Simulation summary

Formula, Symmetry, System, Functional, Remark, Result
CuAsTe, Pmn21, -, r²SCAN+rVV10, -, DOS within ~0.2 eV of E_F 0.403 states/eV per atom
N1 Ti3 Zn1, "Pm-3m, No. 221", -, r2SCAN meta-GGA, -, DOS within ~0.2 eV of E_F 0.627 states/eV per atom; free-carrier plasma energy averaged over all directions 3.135 eV; directionally averaged resistivity–mean free path product 14.86 10⁻¹⁶ Ω m²
Au2 Ca1 In1, "P4/mmm, No. 123", -, AM05, -, DOS within ~0.2 eV of E_F 0.369 states/eV per atom; ⟨v_F⟩ 8.866 10⁵ m/s
Ga1 Rh2 Ti1, "I4/mmm, No. 139", -, DFT (PBEsol), -, DOS within ~0.2 eV of E_F 0.301 states/eV per atom; ⟨v_F⟩ 5.835 10⁵ m/s; modulus of rigidity (Hill average) 96.82 GPa; isotropic Young's modulus in the Voigt–Reuss–Hill (VRH) scheme 253.4 GPa; elastic stiffness constant C11 313.6 GPa; elastic stiffness constant C12 172.6 GPa
Al1 B1 Ga1 La1 Mn2, "P4mm, No. 99", -, PBEsol+SOC, -, DOS within ~0.2 eV of E_F 0.614 states/eV per atom; highest spin moment of any atom 1.376 μB; largest absolute orbital contribution to an atom's magnetic moment 0.032 μB
Ta3Nb3Pt2, R32, -, TM, "doubtful: the average over energy may be far from the value at the Fermi level itself, and can even change the other way", DOS within ~0.2 eV of E_F 1.181 states/eV per atom
MoNi3, I4/mmm, on the lattice of MoPt3, DFT (PBEsol), -, DOS within ~0.2 eV of E_F 1.114 states/eV per atom; ⟨v_F⟩ 2.282 10⁵ m/s; highest spin moment of any atom 0.000 μB
Au3Ag2Sn, R32, -, DFT-LDA, -, DOS within ~0.2 eV of E_F 0.253 states/eV per atom
S3 Se2 Sn3 Te1, "P3m1, No. 156", -, r²SCAN+D3(BJ), -, DOS within ~0.2 eV of E_F 0.336 states/eV per atom
Sn1 Ta3, "P4/mmm, No. 123", -, LDA (VWN), -, DOS within ~0.2 eV of E_F 0.821 states/eV per atom; ⟨v_F⟩ 3.142 10⁵ m/s
YB2, C2/m, on the lattice of YC2, DFT (PBEsol), -, DOS within ~0.2 eV of E_F 0.332 states/eV per atom; free-carrier plasma energy averaged over all directions 4.279 eV; directionally averaged resistivity–mean free path product 15.38 10⁻¹⁶ Ω m²
Pd1 Ru1, "P-3m1, No. 164", -, r²SCAN+rVV10, -, DOS within ~0.2 eV of E_F 1.105 states/eV per atom; ⟨v_F⟩ 3.860 10⁵ m/s